V12Si5O24 [C2] was studied in r²SCAN+U, where its volumetric mass density equals 4.50 g/cc and its energy relative to competing phases equals 63 meV per atom.
Within r2SCAN meta-GGA, La₂MgSiO₆ [R3̄] is found to have a volumetric mass density of 6.40 g/cc, an energy relative to competing phases of 40 meV per atom and a cohesive energy of 6.56 eV atom⁻¹.